First-principles data

| Crystal | Method | Calculated energy gap [eV] |
|---|---|---|
| Cu3Au-type CdPt₃ | r2SCAN+rVV10 | 0.0 |